HSE06-D3(BJ)//r²SCAN+rVV10 gives the etch step *AlF3 + HF(g) → *AlF3-F + H (on 1 O) (HF splitting its H-F bond) on fluorinated α-Al2O3(1-102), with 8.2 terminal F and 8.2 bridging F per nm² (computational cell spanning 1.22 nm² in the surface plane) (remark: the surface is metastable, as it has a lower form) a calculated pre-reaction bandgap of the thin slab with surface states of 7.52 eV, an E_HOMO − E_vac of the slab before reaction of -12.47 eV and a position of the slab's lowest empty level prior to reaction, with the vacuum level set to zero of -4.95 eV.

rev-vdW-DF2 predicts that a single Sb adatom on bare θ-TaN(0001), ending in Ta has a nearest-neighbor Ta distance at the saddle point of the minimum-barrier hop of 2.74 Å, a height h at the TS of the most favorable hop, above the top atom of the clean surface of 2.30 Å, a net Bader charge at the saddle point of the lowest-energy hopping path of -0.47 e and a magnitude of the adatom's Hirshfeld magnetic moment (spin only) at the easiest hop's transition state of 0.00 μ_B.

r²SCAN on r²SCAN+rVV10 geometries gives the reaction Si-CH3 + HF → Si-F + CH4 of one molecule with one Si-CH3 bond in organosilicate glass (SiCOH) with one methyl group to each Si (modelled as Si22C22O33H66) (lowest found in a search over such bonds) (remark: barely checked against measurements; the glass is a bond-switching model; probably about 0.2 eV too low, to judge by coupled cluster on molecules) an E_TS (vs. free gas + empty glass) of 1.35 eV.

r²SCAN+rVV10 gives the reaction ZrCl2* + F* + SiCl4(g) → ZrCl3* + SiFCl3(g) at a top Zr atom (originally bonded to 6 F) on β-ZrF4(100) surface (simulation cell with a 1.54 nm² cross-section parallel to the surface) (remark: not checked against measurements; a state may be metastable) a reaction energy of the ligand's uptake of 0.05 eV.

ωB97X-D3(BJ) gives gaseous Cu(OMe)2⁻ (singlet, anion of: dimethoxocopper) a Hirshfeld partial charge on copper of 0.22 e and a stockholder (Hirshfeld) charge per MeO ligand of -0.61 e.

rev-vdW-DF2 gives NH3 adsorbed on Ru(0001) with an O precoverage of 7.9 nm⁻² (1.02 nm² of surface per periodic cell) (remark: this method missed its lab check on clean surfaces) an E_ad (negative = bound) of -1.44 eV and a change in E_ads with respect to the pristine surface (positive = less strongly bound) of -0.25 eV.

HSE06+rVV10 on r²SCAN+rVV10 geometries gives a single Fe atom on free-standing graphene with a double vacancy in its 555-777 reconstruction (remark: the same calculation in r2SCAN+rVV10 missed its lab check) an adsorption energy at the most stable site, relative to the isolated atom (positive = bound) of 1.81 eV, a saddle-point energy for passing through, measured from the free-atom limit of 1.46 eV, an energy of the most strongly bound site measured from the adatom state on the pristine sheet of -1.67 eV and a ΔE_TS for passing through the sheet (ref. adatom on pristine sheet) of 1.60 eV.

HSE06 ΔSCF on r²SCAN+rVV10 geometries predicts that a surface Ti atom (bonded to 5 O; 2.7 Å below the surface's top heavy atom; one of 3 alike) of chlorinated rutile TiO2(110), with 2.6 terminal Cl and 2.6 bridging Cl per nm² (remark: its lab check passed, but had no case like this; its calibration, in a metal, may not carry over; less sure for a transition metal in a compound) has a Ti 2p3/2 binding energy (referenced to the vacuum level, calibrated to one measured line) of 464.44 eV.

ωB97M-V//ωB97X-D3(BJ) gives the gas-phase dissociative ionization e⁻ + MoO2Cl(NH2) → MoOCl(NH2) + O⁺ + 2 e⁻ (remark: not checked against measurements; a ground state's spin is unsure) a thermochemical threshold E_th(0 K) of 19.96 eV.

optB88-vdW//rev-vdW-DF2 predicts that the reaction Ti(N(CH3)2)4* → Ti(CH3NCH2)(N(CH3)2)3* + H* on Si-terminated C54-TiSi2(111) precovered with 17.6 Ti per nm² (1.82 nm² of surface per periodic cell) (remark: the same calculation in rev-vdW-DF2 missed its lab check on clean surfaces' barriers; the program warned about an electronic state; the barrier may be too high, as the path starts above the reactants' lowest state) has an activation energy (E_a) relative to the adsorbed reactant state of 0.57 eV.

r²SCAN+rVV10 gives rutile TiO2 with 1 Ti replaced by Al and 1 O by F in a supercell of 8 formula units ((001) film, biaxial strain ε = 0%, minimum-energy configuration among those sampled, Cm space group) (remark: not checked against measurements) an average Al bond length of 1.902 Å, a minimum bond length around Al of 1.882 Å, an ECoN(Al) of 6, a maximum displacement d_max of Al from its ideal site of 0.03 Å, an average Ti bond length of 1.940 Å and a minimum bond length around Ti of 1.793 Å.

rev-vdW-DF2//r²SCAN+rVV10 gives the reaction O(surface) + 2 HF(g) → 2 F(surface) + H2O(g) on rearranged surface-fluorinated m-HfO2(-111) slab bearing F, with a further 2 F substituted for each of 3.1 O atoms per nm² (simulation cell with a 1.31 nm² cross-section parallel to the surface) (remark: not checked against measurements; a rebuilt layer, which a real surface needn't reach) an average reaction energy from zero to this coverage of -1.17 eV and a ΔE_r averaged over the coverage interval starting at 2.3 nm⁻² and ending at this coverage of -1.00 eV.

transition-state theory on ωB97M(2)//PBE0-D3(BJ) gives the gas-phase reaction Cu(NEtMe) → CuH + MeN=CHMe (remark: not checked against measurements) a log10 of the HPL rate constant k∞ in s⁻¹ at 200 °C of -1.9, a log10 of the HPL rate constant k∞ in s⁻¹ at 300 °C of 0.7 and a log10 of the HPL rate constant k∞ in s⁻¹ at 400 °C of 2.6.

HSE06 gives substitutional Zr at the N site in a freestanding β-ZrNCl monolayer (remark: a further charge may be stable) a q_max (stable charge states) of 2 e and a smallest stable q (signed) of 0.00 e.

rev-vdW-DF2 predicts that the band of the rock of CH3 bonded to Si (the 3rd highest in wavenumber of 4 such; one mode per cell) at the reacting site after the step N-H* + SiMe3(NMe2) → N-SiMe2(NMe2)* + CH4 on β-Si3N4(0001) with 6.0 NH2/nm² and 6.0 NH/nm² (cell covering 1.5 square nanometres) (remark: such values missed their lab check in r2SCAN+rVV10; the product may have lower forms) has a ν̃_harm of 735 1/cm.

transition-state theory on optB88-vdW//r²SCAN+rVV10 (no better than guessing on published processes) predicts that the initial uptake of tricarbonyl(trimethylenemethane)ruthenium after the inhibitor acetic acid (100 Pa; a layer with a one-molecule gap in each cell wherever it stays) on clean Ru(0001) surface versus an a-Al2O3 surface with 7.2 OH groups per nm² (gas-phase precursor at a pressure of 10 Pa) (remark: r2SCAN+rVV10 missed its lab check on sticking probabilities; first steps on ideal surfaces, not a film's selectivity; one patch of a glass that a learned potential made; the limits are for a further step that takes 1 s or no time; the slab has a lower form; this approach missed its lab check on selectivity; uptake on Al2O3 is rough; uptake on Ru(0001) is rough) has a lower limit of log10 of the uptake-rate ratio Ru(0001)/Al2O3 at 150 °C of -7.2, a lower limit of log10 of the uptake-rate ratio Ru(0001)/Al2O3 at 250 °C of -5.8, an orders of magnitude by which uptake on Ru(0001) is faster than on Al2O3 at 150 °C, upper limit of -5.9 and an orders of magnitude by which uptake on Ru(0001) is faster than on Al2O3 at 250 °C, upper limit of -4.7.

r2SCAN gives the C(Si) defect in hafnium(IV) silicate (HfSiO4) (space group I41/amd, no. 141) a QTAIM charge of the C atom with the defect in the 0 charge state of 2.04 e and a QTAIM charge of the C atom with the defect in the -2 charge state of 0.90 e.

CCSD(T)//ωB97X-D3(BJ) gives the gas-phase ion-pair formation e⁻ + Ru(EtCp) → Ru⁺ + EtCp⁻ + e⁻ (remark: not checked against measurements; some of this molecule's thresholds have a large triples correction; an atom's spin-orbit lowering may be too small) a thermochemical threshold E_th(0 K) of 8.91 eV.

r²SCAN on r²SCAN+rVV10 geometries predicts that a Mo atom (in Cl2MoO2; bonded to 2 O and 2 Cl, and to Cl of the surface) of reacted MoO2Cl2 (turned into Cl3MoO2 (with Cl from the slab, on Si)) on Cl-terminated Si(100)-(2×1) (one Cl per dimer atom) (coverage = 0.85/nm2) (remark: other products may be lower) has a Q_Bader of Mo (ground state) of 2.44 e.

r²SCAN+rVV10//rev-vdW-DF2 predicts that the elementary step SiHN(CH3)2* + * → SiN(CH3)2* + H* on TaSi2(10-12) with Si termination (remark: not checked against measurements) has a reaction energy relative to isolated adsorbed species, without coadsorbate interactions of -0.15 eV.

r2SCAN predicts that the V(Al) defect in IrAl (space group Pm-3m, no. 221) (remark: not checked against measurements) has a migration volume of 7.6 Å^3, a Vineyard attempt frequency of 4.0 THz and a modulus of the transition state's imaginary vibrational frequency of 6.2 THz.

r2SCAN gives B substituted for Si at the (211) twin boundary of C11b-type MoSi2 (solute swapped for a Si atom 1.2 Å from the plane of the boundary, one per 0.85 nm² of boundary area) (remark: not checked against measurements) an energy change on moving the solute from a substitutional site in bulk MoSi2 to the segregation site of -0.51 eV.

HSE06 predicts that the Mn(In) defect in bixbyite diindium trioxide (24d site, 6-fold O coordination, mean distance 2.19 Å) has a nearest-neighbour Mn–O distance, charge state +2 of 1.89 Å, a distance of the Mn atom from the lattice site, charge +2 of 0.11 Å, a nearest-neighbour Mn–O distance, charge state +1 of 1.93 Å, a distance of the Mn atom from the lattice site, charge +1 of 0.04 Å, a nearest-neighbour Mn–O distance, charge state 0 of 1.93 Å and a distance of the Mn atom from the lattice site, charge 0 of 0.09 Å.

LDA predicts that zinc blende GaN with Be on 8.33% of the cation sites and O on 8.33% of the anion sites (stress-free, one quasi-random Ga44Be4N44O4 cell) (remark: the same calculation in HSE06 missed its lab check) has a calculated band-gap energy (counting any defect levels) of 2.0 eV.

r²SCAN+rVV10 gives (0001)-oriented wurtzite-type Al0.67Sc0.33N between Zr-terminated ZrB2(0001) electrodes at zero bias (8 cation planes thick, ordered alloy with zigzag chains of the rarer cation, AlB2-type ZrB2 strained to fit the film, abrupt single-domain model, planes counted from the interface that the polarization points away from) (remark: not checked against measurements) an average cation charge from Bader analysis in cation layer 1 of 2.15 e, an average cation charge from Bader analysis in cation layer 2 of 2.22 e, an average cation charge from Bader analysis in cation layer 3 of 2.23 e, an average cation charge from Bader analysis in cation layer 4 of 2.23 e, an average cation charge from Bader analysis in cation layer 5 of 2.23 e and an average cation charge from Bader analysis in cation layer 6 of 2.23 e.

r2SCAN predicts that interstitial Hf in HfSi (space group Pnma) (Hf-Hf dumbbell on Hf's site, lowest such form found) has a relaxation volume in a 96-site supercell of 31.4 Å^3 and a Bader net charge of the hafnium interstitial of 0.40 e.

RPBE//rev-vdW-DF2 gives the loss of one O atom from adsorbed HCO to the N/Ti-terminated TiN(100) surface, leaving CH* and O* (remark: not checked against measurements) a reaction energy relative to isolated adsorbed species, without coadsorbate interactions of -0.22 eV.

transition-state theory on r²SCAN-D4//PBE0-D3(BJ) gives the gas-phase reaction AsH2(hmds) → AsH + SiMe3(NHSiMe3) (hmds: bis(trimethylsilyl)amido) (remark: not checked against measurements; the products need a change of spin) a log10 of the HPL rate constant k∞ in s⁻¹ at 200 °C of -5.7, a log10 of the HPL rate constant k∞ in s⁻¹ at 300 °C of -2.4 and a log10 of the HPL rate constant k∞ in s⁻¹ at 400 °C of 0.0.

r²SCAN-D4//ωB97X-D3(BJ) predicts that H⁺ fragment ion production via e⁻ + WHCl4 → WCl4 + H⁺ + 2e⁻ in the gas phase (remark: not checked against measurements) has a thermochemical threshold E_th(0 K) of 15.54 eV.

HSE06 predicts that a vacancy of Ga next to a vacancy of P in zinc-blende GaP (space group F-43m) (charge -1, spin 1/2, about Cs symmetry, nucleus: P with 4 Ga at 2.36 to 2.37 Å, 5.84 Å from the atom with the most spin, mean of 2 alike) (remark: this charge is never the stable one; the isotropic part lacks core polarization) has an isotropic ³¹P hyperfine coupling constant of 23.5 MHz and a ³¹P dipolar HFC A_dip (A∥ = A_iso + 2A_dip) of 2.60 MHz.

ωB97M-V//ωB97X-D3(BJ) gives gaseous ReMe4 (name: tetramethylrhenium) (remark: not checked against measurements) an IE_ad of 6.22 eV, a vertical electron affinity of 0.45 eV, an EA_adiab of 0.72 eV and a vertical photodetachment energy of the anion of 0.89 eV.

DD-PBE0 on HSE06 geometries predicts that the C(B) defect in hexagonal boron nitride (spin-1/2 defect with charge 0, symmetry close to C3v, in the experimental host lattice) has a total spin population on the B atoms of 0.28 electrons, a total spin population on the C atoms of 0.57 electrons and a total spin population on the N atoms of 0.16 electrons.